First-principles data

Crystal  Space group  System  Theory  Remark  Result
gas-phase reaction GaCl2(OPh) → GaCl2 + OPh  -  -  ωB97M-V//PBE0-D3(BJ)  not checked against measurements  ΔH_diss(298 K) of the bond 282.4 kJ mol⁻¹; ΔrG (298 K, 1 bar) 230 kJ mol⁻¹; ΔrG (500 K, 1 bar) 192 kJ mol⁻¹; ΔrG (700 K, 1 bar) 154 kJ mol⁻¹
amorphous Ga₂O₃  -  O atom (bonded to 3 Ga; 3.57 Å from the defect) at interstitial H (charge -1; as H on metal; nearest metals Ga at 1.5 Å, Ga at 2.3 Å, Ga at 3.0 Å, Ga at 3.4 Å and Ga at 3.5 Å)  DFT (r2SCAN)  not checked against measurements; a learned potential made the glass; usually not the lowest form at this charge; includes a lasting rearrangement of the glass; without the cell's charged background, about 0.2 eV higher per unit of positive charge; with the core hole its sign may differ  initial-state O 1s binding energy relative to the average for oxygen in the defect-free film -0.20 eV; ΔEB(O 1s, initial state) with respect to the same site in the defect-free cell 0.09 eV
surface reaction c-C6(ads) → chain-C6(ads) on Ir(111)  -  chain-C6: a chain of bare carbon atoms, ring-C6: a ring of bare carbon atoms  harmonic transition-state theory on rev-vdW-DF2  this method missed its lab check on barriers  log10 of the forward rate coefficient in s⁻¹ at 200 °C -1.0; log10 of the forward rate coefficient in s⁻¹ at 300 °C 1.6; log10 of the forward rate coefficient in s⁻¹ at 400 °C 3.5; lg(k_rev/s⁻¹) at 300 °C 0.9
single Ru adatom on the Cu(111) surface whose outermost layer is one-quarter Mn  -  -  DFT-PBEsol  functionals disagree on its spin; the added element's arrangement is assumed  nearest-neighbour distance to Mn at the preferred adsorption site 2.02 Å; perpendicular height over the clean surface's highest atom, in the most favorable site 1.53 Å; Bader charge at the most stable site -0.14 e; adatom spin moment magnitude (Hirshfeld) at the preferred adsorption site 0.31 μ_B
α-Al2O3  R-3c  In on Al's site, charge -1, spin 1/2, about C3 symmetry, nucleus: O with 3 Al at 1.82 to 1.93 Å and 1 In at 2.34 Å, 2.34 Å from the atom with the most spin, mean of 3 alike  hybrid DFT (HSE06)  this charge is never the stable one  ¹⁷O A-tensor eigenvalue of smallest magnitude -28.9 MHz; ¹⁷O principal hyperfine coupling constant (middle by magnitude) -28.9 MHz; ¹⁷O principal hyperfine coupling constant (largest in magnitude) -38.4 MHz; core-polarization contribution to the ¹⁷O isotropic hyperfine coupling constant 1.91 MHz
bare (001) surface of C54-TiSi₂  -  Al atom (bonded to O and 2 C, and to Si and 2 Ti of the surface) of intact adsorbed AlMe2(OiPr), adsorbed at a surface density of 0.64 × 10¹⁴ per cm²  PBEsol ΔSCF on r2SCAN+rVV10 geometries  its lab check passed, but had no case like this; the thin slab distorts; the surface is metastable, as it has a lower form; its calibration, in a metal, may not carry over; a bond of the surface opens  Al 2p3/2 binding energy (referenced to the Fermi level, calibrated to one measured line) 73.62 eV
gaseous MoO2Cl(OH)⁻  -  doublet, anion of: chloro(hydroxo)dioxomolybdenum  ωB97X-D3(BJ)  -  Hirshfeld Nα − Nβ for the Cl atom 0.06; spin population (Hirshfeld) of the hydroxido ligand 0.06
amorphous InGaO_x (In/Ga = 3/1)  -  O atom (of a hydroxyl; neighbours Ga at 1.92 Å (which has 5 O), In at 2.14 Å (6 O), In at 2.25 Å (6 O); H at 1.021 Å; 1.02 Å from the defect) at interstitial H (charge +1; as a hydroxyl; nearest metals Ga at 2.4 Å, In at 2.5 Å, Ga at 2.5 Å, In at 2.5 Å and In at 2.6 Å)  r2SCAN with a full core hole  such values missed their lab check; a learned potential made the glass; the structure isn't a minimum in HSE06  O K-edge onset energy relative to that of the same atom in the defect-free cell 1.98 eV; O K-edge absorption centroid shift relative to the same atom without the defect 0.98 eV
freestanding HfO₂ membrane with (1̄01) faces and 8 cation layers, derived from the monoclinic P21/c polymorph  -  NH substituted for O on both faces, 3 per face per 35 Å² cell  r2SCAN+rVV10  not checked against measurements  mean effective coordination number CN_eff for cation plane 1 from the top surface and its counterpart from the bottom surface 5.8; mean effective coordination number CN_eff for cation plane 2 from the top surface and its counterpart from the bottom surface 6.7; mean effective coordination number CN_eff for cation plane 3 from the top surface and its counterpart from the bottom surface 6.8; mean effective coordination number CN_eff for cation plane 4 from the top surface and its counterpart from the bottom surface 6.7
dissociative electron attachment to gas-phase GaCl(AsH₃) yielding Cl⁻ and Ga(AsH₃)  -  -  r2SCAN-D4//ωB97X-D3(BJ)  not checked against measurements  0 K thermochemical limit for the reaction 1.08 eV
sinoite (disilicon dinitride oxide)  -  iridium on the silicon site (Ir(Si))  hybrid DFT (HSE06)  -  shortest Ir–N bond length, q = -2 1.97 Å; off-center displacement of Ir (charge state -2) 0.60 Å; shortest Ir–N bond length, q = -3 2.02 Å; off-center displacement of Ir (charge state -3) 0.67 Å; shortest Ir–N bond length, q = -4 2.06 Å; off-center displacement of Ir (charge state -4) 0.73 Å
C₂H₆ on p(2×1)-O/Mo(110), 0.5 ML O in threefold hollows  -  associative (non-dissociative) adsorption at 0.89 nm⁻²  r2SCAN+rVV10  not checked against measurements  Ead (negative values indicate attraction to the surface) -0.34 eV
bond scission in a free AlCl(NH₂) molecule to form AlCl and NH₂  -  -  r2SCAN-D4//ωB97X-D3(BJ)  not checked against measurements  0 K bond dissociation energy 2.65 eV
Ce-doped t-HfO₂ (P42/nmc, 6.25% Ce on cation sites)  -  in-plane lattice fixed to the polar phase's (111) plane at -3% biaxial strain, most stable orientation of this phase, one Hf₃₀Ce₂O₆₄ special quasirandom structure  HSE06 on r2SCAN+rVV10 geometries  not checked against measurements; the tetragonal cell is distorted, and is tetragonal only on average  E_HOMO − E_HOMO(polar Pca2_1 film), anion-aligned -0.14 eV; conduction-band offset relative to the polar Pca21 film (anion-aligned) -0.28 eV
3C-SiC (F-43m) with N on 3.12% of the Si sites (1.5×10²¹ cm⁻³)  -  periodic array of neutral dopants, at the undoped r2SCAN lattice, site symmetry 3m, no spin-orbit coupling  TASK on r2SCAN geometries  not checked against measurements; the valence band edge is ill-defined  calculated centre of gravity of the majority-spin impurity band in the band gap above the top of the valence band 1.09 eV; calculated in-gap impurity band minimum above the VBM (majority spin) 0.83 eV; calculated energy from the top of the valence band to the top of the majority-spin impurity band within the bandgap 1.23 eV; majority-spin in-gap impurity band (IB) filling factor 100 %; degree of localisation on N of the majority-spin impurity band in the gap 34 %; total projected weight on N's neighbors of the in-gap impurity states in the majority spin channel 33 %
one Cu atom on free-standing monolayer h-BN with a single B vacancy  -  -  rev-vdW-DF2 on r2SCAN+rVV10 geometries  not checked against measurements; assumes that the spin changes freely; leaving the opening costs more  Eb for penetration through the sheet, from the landing site 0.51 eV
InGaZnO₄ (amorphous, quench rate = 3 K/ps)  -  O atom (neighbours Ga at 1.82 Å (which has 4 O), Zn at 1.97 Å (3 O), Zn at 2.02 Å (5 O); 2.73 Å from the defect) at an O vacancy holding one H (charge +1; as H on metal; the missing O was bonded to 1 In, 1 Ga and 1 Zn; nearest metals In at 1.7 Å, Ga at 2.1 Å, Zn at 2.2 Å, Zn at 2.8 Å and Ga at 3.0 Å)  LAK ΔSCF on r2SCAN geometries  not checked against measurements; a learned potential made the glass; without the cell's charged background, about 0.2 eV higher per unit of positive charge  O 1s core-level binding energy shift relative to the O average in the defect-free film -0.18 eV
reaction [Au(H₂O)₂]⁺ + C₂H₂N₃⁻ ⇌ [Au(C₂H₃N₃)(OH)] + H₂O in water  -  ligand, in any protonation state: 1,2,4-triazole  ωB97M-V/SMD//B3LYP-D4 with 12 explicit outer waters plus a DLPNO-CCSD(T) correction found without them  the same calculation in ωB97M-V/SMD missed its lab check; the method's mean absolute error on like measurements is 2.3 log units  log₁₀ K_bind (25 °C) 15.0
O vacancy with added H near the interface of orthorhombic Hf0.5Zr0.5O2(100) on amorphous SiO2  -  offset 0.7 Å from interface no. 1 toward the interior of the orthorhombic Hf₀.₅Zr₀.₅O₂  hybrid DFT (HSE06)  one site in one model; the passivant doesn't stay bonded at the defect; includes a wider rearrangement of the stack; its depth differs with its charge; not checked against measurements  binding energy (positive if bound) relative to interstitial H 6.2 Å into the orthorhombic Hf0.5Zr0.5O2 (Fermi level at the VBM of orthorhombic Hf0.5Zr0.5O2) 1.11 eV; binding energy (positive if bound) relative to interstitial H 6.2 Å into the orthorhombic Hf0.5Zr0.5O2 (Fermi level at mid-gap of orthorhombic Hf0.5Zr0.5O2) 1.11 eV
amorphous In-Ga-Zn oxide (In:Ga:Zn = 4:1:1)  -  O atom (bonded to 3 In and 1 Ga; 3.58 Å from the defect) at an O vacancy (charge 0; the missing O was bonded to 4 In; nearest metals In at 1.6 Å, In at 2.0 Å, In at 2.2 Å, In at 2.6 Å and Ga at 3.7 Å)  LAK on r2SCAN geometries  such values missed their lab check; a learned potential made the glass; it may ionize in a larger cell  ¹⁷O C_Q 2.69 MHz
zinc blende GaN doped with 4.17% Sb on the cation sites  -  fully relaxed, single Ga₄₆Sb₂N₄₈ SQS  HSE06 on r2SCAN+rVV10 geometries  not checked against measurements  total energy difference with respect to the wurtzite phase 26.1 meV per formula unit
interstitial H in amorphous In2O3  -  180-atom sample no. 5  DFT (r2SCAN)  a learned potential made the glass; not checked against measurements  mean relative energy of all O-site configurations vs. the lowest-energy structure found, charge +1 0.79 eV; standard deviation of the O-site energies, all sites, +1 charge state 0.41 eV
bare ruthenium(0001)  -  bis(ethylcyclopentadienyl)ruthenium adsorbed on a full inhibitor layer of HCOOH (bound by HCOOH → CHO2* + ½ H2; 7.6 per nm²), less one molecule per cell,, simulation cell cross-section 1.57 nm²  transition-state theory on optB88-vdW//r2SCAN+rVV10  not checked against measurements; with estimated vibrations  Arrhenius activation energy for molecular desorption (250 °C) 0.89 eV; log10 of the rate coefficient for molecular desorption in s⁻¹ at 150 °C 7.7; log10 of the rate coefficient for molecular desorption in s⁻¹ at 250 °C 9.7; log10 of the rate coefficient for molecular desorption in s⁻¹ at 350 °C 11.1
bare platinum(111)  -  reaction MoCl5 → MoCl4* + Cl* at a full inhibitor layer of bis(dimethylamino)dimethylsilane (bound by SiMe2(NMe2)2 → SiC6H17N2* + ½ H2; 1.2 per nm²), less one molecule per cell,, 1.67 nm² surface unit cell, gas-phase pressure of 10 Pa  transition-state theory on rev-vdW-DF2//r2SCAN+rVV10  not checked against measurements; its electronic state is in doubt; the product can fall back, so it assumes a further step that takes 1 s; with estimated vibrations  log10(net TOF / s⁻¹) at 250 °C, without competing reactions -0.9; log10(net TOF / s⁻¹) at 400 °C, without competing reactions -0.5; log10(net TOF / s⁻¹) at 550 °C, without competing reactions -0.3
one N atom replacing one O atom in amorphous In-Zn oxide (In:Zn atomic ratio 2:1)  -  O site originally coordinated by four In atoms at 2.05, 2.10, 2.20 and 2.34 Å  HISS  a learned potential made the glass; not checked against measurements, and a related check on crystals missed; a single hole may be bound too weakly; one site in one model  donor level (+/0) below Ec 0.05 eV; acceptor level (0/-) below Ec 0.10 eV; donor level (+/0) above Ev 2.72 eV; acceptor level (0/-) above Ev 2.67 eV
amorphous In-Ga-Zn oxide (In:Ga:Zn = 1:2:1)  -  O atom (bonded to 3 Ga; 2.92 Å from the defect) at an O vacancy (charge +2; the missing O was bonded to 3 Ga; nearest metals Ga at 2.0 Å, Ga at 2.1 Å, Ga at 2.2 Å, Zn at 2.7 Å and Zn at 3.1 Å)  HSE06 on r2SCAN geometries  such values missed their lab check; a learned potential made the glass  ¹⁷O C_Q 6.07 MHz
In-Ga-Zn oxide (amorphous, 1:1:2 metal atomic ratio)  -  In atom (bonded to 5 O; 2.51 Å from the defect) at interstitial H (charge -1; as a hydroxyl; nearest metals In at 2.5 Å, In at 2.6 Å, Zn at 2.6 Å, Zn at 2.8 Å and In at 2.9 Å)  DFT (r2SCAN)  such values missed their lab check, which had only other elements; a learned potential made the glass; metals trap two of the electrons, and in HSE06 such forms are almost never as stable as charge +1  indium-115 quadrupolar coupling C_Q 147 MHz; ηQ 0.62
5-layer stack of BN in Ab Ca Ab Bc Cb stacking  -  atomic planes listed from the bottom, A/B/C for anions and a/b/c for cations  optB86b-vdW  not checked against measurements  calculated band gap 4.1 eV
HBr on clean Si₀.₅Ge₀.₅(100)-p(2×2) with buckled dimers  -  coverage 0.82 per nm², reacted: split into Br (on Si) and H (on Ge), 1 Br-H bond opened  RPBE-D3//r2SCAN+rVV10  the same calculation in r2SCAN+rVV10 missed its lab check; one random arrangement of the alloy; other products may be lower  reactive adsorption energy from the gas (negative if exothermic) -2.08 eV
indium(III) phosphide  -  tin on the phosphorus site (Sn(P))  DD-RSH-CAM  a charge may not be stable; this method missed its lab check  double donor level (2+/+) above Ev 0.01 eV; double donor level (2+/+) below Ec 1.44 eV; donor level (+/0) above Ev 0.21 eV; donor level (+/0) below Ec 1.24 eV; acceptor level (0/-) above Ev 0.68 eV; acceptor level (0/-) below Ec 0.77 eV
the gas-phase dissociative ionization e⁻ + AlH2(OtBu) → AlH2 + OtBu⁺ (rearranged) + 2 e⁻  -  -  B2GP-PLYP-D3(BJ)//ωB97X-D3(BJ)  not checked against measurements  0 K thermochemical limit for the reaction 10.87 eV
trigonal LN  -  arsenic on the oxygen site (As(O))  r2SCAN with HSE06 band edges  this method missed its lab check on levels  0–0 transition energy for hole capture starting from charge state -1 3.60 eV; Franck–Condon relaxation energy on hole trapping by the -1 charge state 0.97 eV; ⟨ħω⟩ (h⁺ capture, initial q = -1) 53 meV; lower bound to the Huang-Rhys S factor for hole capture at a centre in charge state -1 18.3; classical nonradiative hole-trapping barrier (defect charge -1 before capture) 1.78 eV; full width at half maximum of the emission band at 300 K for hole capture at charge -1 0.61 eV